| compound | space group | case | lab value | method | remark | result |
|---|---|---|---|---|---|---|
| Sr2RuBO6 | No. 225 | - | - | r2SCAN | not the ground state | largest atomic spin magnetic moment 1.630 Bohr magnetons |
| CaYNO | No. 123 | - | - | SCAN | - | average volume per atom 14.3 Å3/atom |
| CdMg4STe4 | No. 44 | - | - | HSE06 | - | average volume per atom 31.7 Å3/atom |
| AgAlSeTe | No. 24 | - | - | HSE06 | - | theoretical smallest direct gap 2.061 eV |
| Rb4AuCl3 | Cmmm | on the lattice of Rb4AuBr3 | - | PBEsol | - | theoretical smallest direct gap 3.417 eV |
| FrBiF6 | No. 148 | - | - | r2SCAN | - | ε_s 5.2 |
| CuHgInTe2S | No. 1 | - | - | MACE-MPA-0 (machine-learned potential) | - | isotropic aggregate V_S 1.566 km/s; Debye temperature from elastic constants 168.3 K |
| Mg4Au3Ga | No. 123 | - | - | r2SCAN | - | electronic DOS in a window of about ±0.2 eV centered on the Fermi energy 0.276 states/eV per atom |
| MgOF | No. 12 | - | - | PBEsol | - | ε_s 8.3 |
| ZnGa2STe2Se | P1 | -0.8% biaxial strain in the (100) plane | - | PBEsol | - | lowest Γ-point phonon frequency excluding acoustic modes (imaginary reported as negative) 63.65 cm^-1 |
| Ti3ReNi2 | No. 123 | -1.5% uniaxial deformation along [100] | - | HSE06 | - | theoretical E_g 0.00 eV |
| GaAl2As3 | P3m1 | -1% biaxial strain in the (10-10) plane | - | r2SCAN | - | total energy per atom referenced to zero strain 2.411 meV atom⁻¹; average in-plane stress (tensile positive) -1.623 GPa |
| CaRh2TlSi | No. 107 | under 5 GPa | - | HSE06 | - | lowest Γ-point phonon frequency excluding acoustic modes (imaginary reported as negative) 111.1 cm^-1 |
| Mn3HgTe4 | R3m | - | - | PBEsol | not the ground state | enthalpy of formation 0.08 eV per atom |
| Pd2GaSi | P4/mmm | - | - | PBEsol | without LO-TO splitting | highest optical phonon frequency at Γ 274 cm^-1 |
| Ca4SeTe3 | No. 65 | +3% uniaxial deformation along [010] | - | r2SCAN | without LO-TO splitting | highest optical phonon frequency at Γ 237 cm^-1 |
| WTi2C3 | Cm | on the lattice of WMo2C3 | - | PBEsol | doubtful | total EPC strength λ 1.303; electron mean free path at room temperature 0.997 nm |
| D022 MoNi3 | I4/mmm | - | - | HSE06 | - | K_0 258 GPa |
| MgCd2Te3 | Cmc21 | -2.25% uniaxial strain along [001] | - | r2SCAN | - | lowest Γ-point phonon frequency excluding acoustic modes (imaginary reported as negative) 29.92 cm^-1; orientationally averaged electronic relative permittivity ε_r,∞ 6.344; static refractive index n(0) averaged over directions 2.519 |
| Sr2PdH4 | No. 139 | - | - | TASK | - | directional harmonic mean hole mass ⟨1/m_h*⟩⁻¹ 0.779 m0 |
| Zr3TiBi2As2 | No. 156 | constrained to the Zr3TiBi2P2 lattice | - | PET-OMat-S (machine-learned potential) | without LO-TO splitting | highest optical phonon frequency at Γ 293 cm^-1 |
| HfNiAg | No. 107 | - | - | HSE06 | doubtful: it includes the strain energy of another functional's geometry | enthalpy of formation -0.22 eV per atom |
| CdZn3O4 | No. 38 | - | - | SevenNet-0 (machine-learned potential) | - | G_H 27.07 GPa; Young's modulus (Voigt–Reuss–Hill average) 75.13 GPa; ν_H 0.388; aggregate compressional wave velocity V_P 5.186 km/s; isotropic aggregate V_S 2.221 km/s; Debye temperature from elastic constants 309.4 K |
| TiSiO4 | Cmmm | - | Ti0.5Si0.5O2 (alloy): static permittivity = 23 (sol-gel film calcined at 600 C, 0.5 kHz to 13 MHz, approximate) | N12 | doubtful | ε_s 310.0 |